Within r2SCAN+D4, Ca3 La1 in Pm3̄m is found to have a mixing enthalpy (reference states: Ca and La, both in space group Fm3̄m) of 130.8 meV atom⁻¹.